First-principles data

compound	symmetry	system	theory	remark	result
ZrSi5N8	I-4	-1.5% biaxial strain in the (001) plane	PET-OMAD-S (machine-learned potential)	-	total energy per atom referenced to zero strain 4.405 meV/atom; ⟨σ∥⟩ (tension positive) -4.463 GPa
Sn4Ge3Si3	Imm2, #44	[001] axis strained uniaxially by -0.75%	GFN1-xTB (tight binding)	-	total energy per atom referenced to zero strain 0.242 meV/atom; longitudinal stress in uniaxial tension (+) or compression (−) -0.341 GPa
Bi2Te2Se	-	2D slab, in-plane εxx = εyy = +2%	r²SCAN+D3(BJ)	-	total energy per atom referenced to zero strain 6.161 meV/atom; average in-plane stress (tensile positive) 1.542 N/m
Co2AlBi intermetallic	P21, #4	+1% [010] uniaxial strain, lateral dimensions fixed	DFT (PBE)	-	total energy per atom referenced to zero strain 0.872 meV/atom; longitudinal stress in uniaxial tension (+) or compression (−) 1.862 GPa
gallium aluminum nitride GaAl3N4	P3m1, #156	+1.6% [0001] uniaxial strain, lateral dimensions fixed	DFT (PBEsol)	-	total energy per atom referenced to zero strain 3.065 meV/atom; longitudinal stress in uniaxial tension (+) or compression (−) 5.886 GPa
chromium tungsten molybdenum nitride Cr3WMo2N6	Cm, #8	-3% [010] uniaxial strain, lateral dimensions fixed	SevenNet-l3i5 (machine-learned potential)	-	total energy per atom referenced to zero strain 11.38 meV/atom; longitudinal stress in uniaxial tension (+) or compression (−) -14.07 GPa
potassium cobalt fluoride K3CoF6	Fm-3m, #225	biaxial ε∥ = +4.5%, (001) plane	MACE-MPA-0 (machine-learned potential)	-	total energy per atom referenced to zero strain 10.79 meV/atom; ⟨σ∥⟩ (tension positive) 1.706 GPa
indium aluminum oxide InAlO3	R32, #155	+2.25% [1-100] uniaxial strain, lateral dimensions fixed	DFT (LDA)	-	total energy per atom referenced to zero strain 5.915 meV/atom; longitudinal stress in uniaxial tension (+) or compression (−) 7.925 GPa
wurtzite ZnO	P63mc	+2.4% uniaxial strain along [0001], other dimensions held	CHGNet 0.3.0 (machine-learned potential)	-	total energy per atom referenced to zero strain 4.119 meV/atom; longitudinal stress in uniaxial tension (+) or compression (−) 4.367 GPa
Ti6AlSiC4	P-6m2, #187	biaxial ε∥ = -2.25%, (0001) plane	MACE-MPA-0 (machine-learned potential)	-	total energy per atom referenced to zero strain 18.29 meV/atom; ⟨σ∥⟩ (tension positive) -10.95 GPa
Pb2ZrHfO6	R3m	+0.8% uniaxial strain along [0001]	DFT (PBE)	-	total energy per atom referenced to zero strain 0.345 meV/atom; longitudinal stress in uniaxial tension (+) or compression (−) 1.169 GPa
CuAlGeSe4	I-4, #82	biaxial ε∥ = -2%, (100) plane	PET-MAD-S 1.6 (machine-learned potential)	-	total energy per atom referenced to zero strain 4.156 meV/atom; ⟨σ∥⟩ (tension positive) -1.452 GPa
CoPd2Ni intermetallic	P4/mmm, #123	biaxial ε∥ = +3%, (110) plane	MACE-MPA-0 (machine-learned potential)	-	total energy per atom referenced to zero strain 22.09 meV/atom; ⟨σ∥⟩ (tension positive) 8.403 GPa
HfWO5	Pm	+1.5% biaxial strain in the (100) plane	DFT (PBEsol)	-	total energy per atom referenced to zero strain 3.588 meV/atom; ⟨σ∥⟩ (tension positive) 3.233 GPa
Pb2SiGe3	P3m1, #156	+3% biaxial strain parallel to (0001), zero out-of-plane strain	PET-OMat-S (machine-learned potential)	-	total energy per atom referenced to zero strain 16.37 meV/atom; ⟨σ∥⟩ (tension positive) 2.757 GPa
SnSiGe2	C2/m	+2% biaxial strain in the (001) plane	GFN1-xTB (tight binding)	-	total energy per atom referenced to zero strain 6.716 meV/atom; ⟨σ∥⟩ (tension positive) 2.047 GPa
yttrium scandium aluminum nitride Y3Sc2AlN6	P3m1, #156	[11-20] axis strained uniaxially by -2.4%	DFT (PBE)	-	total energy per atom referenced to zero strain 6.359 meV/atom; longitudinal stress in uniaxial tension (+) or compression (−) -6.802 GPa
niobium tungsten molybdenum silicide NbW2MoSi8	P2/m, #10	biaxial ε∥ = +2.25%, (010) plane	DFT (LDA)	doubtful	total energy per atom referenced to zero strain 17.38 meV/atom
ScInN2	P4/mmm	+1% uniaxial strain along [001]	SevenNet-0 (machine-learned potential)	-	total energy per atom referenced to zero strain 0.772 meV/atom; longitudinal stress in uniaxial tension (+) or compression (−) 1.995 GPa
quartz (SiO2)	P3221, #154	biaxial ε∥ = -1%, (0001) plane	non-SCC DFTB (tight binding)	-	total energy per atom referenced to zero strain 0.614 meV/atom; ⟨σ∥⟩ (tension positive) -0.805 GPa
Ag5As	R32	+0.8% biaxial strain in the (0001) plane	PET-OMAD-S (machine-learned potential)	-	total energy per atom referenced to zero strain 0.613 meV/atom; ⟨σ∥⟩ (tension positive) 0.777 GPa
epsilon-FeSi	-	[111] axis strained uniaxially by -0.8%	DFT (PBEsol)	-	total energy per atom referenced to zero strain 0.898 meV/atom; longitudinal stress in uniaxial tension (+) or compression (−) -3.277 GPa
vanadium cobalt silicide VCoSi	F-43m, #216	[001] axis strained uniaxially by +1%	PET-OMat-S+D3(BJ) (machine-learned potential)	-	total energy per atom referenced to zero strain 0.910 meV/atom; longitudinal stress in uniaxial tension (+) or compression (−) 2.368 GPa
Ti2CGe MAX phase	P63/mmc, #194	[0001] axis strained uniaxially by -1.5%	LAK	doubtful: it includes the strain energy of another functional's geometry	total energy per atom referenced to zero strain 6.151 meV/atom